- lead-tin yellow type I (Pb2SnO4) (P4_2/mbc, No. 135): hybrid DFT (HSE06) V/N 17.7 Å³/atom
- BaSr2(PO4)2 (R-3m, No. 166): Slack's formula on r2SCAN's elastic constants phonon thermal conductivity at T = 300 K (Slack model) 4.45 W m⁻¹ K⁻¹
- Ta2Re (I4/mmm, No. 139): the bands' velocities (r2SCAN, with PBEsol's spin-orbit correction) r2SCAN plasma energy including any spin-orbit correction 5.51 eV
- rhombohedral NaNbO3 (R3c, No. 161): r2SCAN with the gap of HSE06, with independent particles largest principal value of the long-wavelength refractive index n∞ 2.15, oscillator energy in the single-oscillator model of refractive index dispersion 7.6 eV
- Lu3Sb5O12 (I-43m, No. 217): hybrid DFT (HSE06) calculated band gap Eg 4.21 eV
- TiP2O7 (P2_1, No. 4): r2SCAN+U formation energy -2.75 eV per atom
- Ta4N5 (I4/m, No. 87): r2SCAN, quasi-harmonic to first order r²SCAN orientation-averaged coefficient of linear thermal expansion at 300 K 5.6 ppm/°C, r2SCAN average linear TEC in the range 300–1000 K 6.7 ppm/°C, average Grüneisen parameter at 300 K (r2SCAN) 1.82, constant-volume thermal pressure coefficient at 300 K from the r2SCAN functional 5.07 MPa/K
- chalcopyrite AgGaTe2: DD-r2SCANH with spin-orbit coupling bandgap difference (lowest direct − fundamental, DD-r2SCANH) 0.00 eV
- Mg2ZnS3 (Cmc21), (100) surface: r2SCAN+rVV10 E_surf 0.67 J/m²
- beta-MgMoO4 (C2/m, No. 12): r2SCAN+rVV10 formation energy -2.51 eV per atom [experiment: formation enthalpy -329.9 kcal/mol (298 K)]
- Zn2Sn2Sb3As (111) surface (C2, No. 5): r2SCAN+rVV10 E_surf 0.64 J/m²
- Hf3ZrN (Cm, No. 8): DFT (r2SCAN) formation energy -0.81 eV per atom
- AuGeTe (Pca2_1, No. 29): r2SCAN+rVV10 V/N 23.2 Å³/atom
- Na3ScBr6 (P-31c, No. 163): hybrid DFT (HSE06) net spin moment 0.00 Bohr magnetons per atom
- HfTaN (P-3m1, No. 164), spin-orbit: if heavy: Ziman's formula (on r2SCAN's electron-phonon coupling, with PBEsol's spin-orbit correction) r2SCAN phonon-limited temperature coefficient of resistivity α at 300 K with any correction for spin-orbit coupling 0.399 % per K
- KGaTe2 (I-42d, No. 122): hybrid DFT (HSE06) net spin moment 0.00 Bohr magnetons per atom